Simulation summary

[optB88-vdW//rev-vdW-DF2] dissociation of adsorbed CH₃CH₂I into adsorbed CH₂CH₂I and H on Cl-precovered Mo(110) (8.9 Cl atoms per nm²), slab cell with a surface area of 1.12 nm² (remark: the same calculation in rev-vdW-DF2 missed its lab check on clean surfaces' barriers; the layer rearranges into a higher form than its reference, and a lower one may exist; the barrier may be too high, as the path starts above the reactants' lowest state): reverse reaction barrier with respect to separately adsorbed products = 0.47 eV
[RPBE//rev-vdW-DF2] reaction SiN(CH3)2* → N(CH3)2* + Si* on Ru/Si-terminated CsCl-type RuSi(110) precovered with 6.2 C per nm², slab cell with a surface area of 0.97 nm² (remark: the surface itself rearranges; the saddle has no imaginary mode on a rigid slab; the layer rearranges into a higher form than its reference, and a lower one may exist; may include a further rebuilding of the surface; the barrier may be too low, as DFT didn't follow the whole path; the saddle is mainly another motion than the bond's breaking): reverse reaction barrier with respect to separately adsorbed products = 1.17 eV
[r2SCAN+rVV10//rev-vdW-DF2] SiH₂I₂* → SiH₂I* + I* on Mo-precovered, Si-terminated tetragonal MoSi₂(112) (19.4 Mo/nm²), slab cell with a surface area of 1.24 nm² (remark: the same calculation in rev-vdW-DF2 missed its lab check on clean surfaces' barriers; the surface itself rearranges; the layer rearranges into a lower form than its reference; an adsorbed state may be short-lived; the path may rise further; only an estimate, as no saddle converged; a reactant or product has no intact minimum; further bonds break past the saddle): reverse reaction barrier with respect to separately adsorbed products = 4.28 eV